Simulation summary

Formula	Theory	Lattice constant a [Å]	Lattice constant c [Å]	Density [g/cm³]	Mean distance to the nearest neighbour [Å]	expt.
alpha-Sc	PBEsol	3.278	5.084	3.156	3.169	a = 3.309, c = 5.268 Å (hexagonal close packed, 298 K, average of several determinations), density 2.985 g/cm³ (hcp)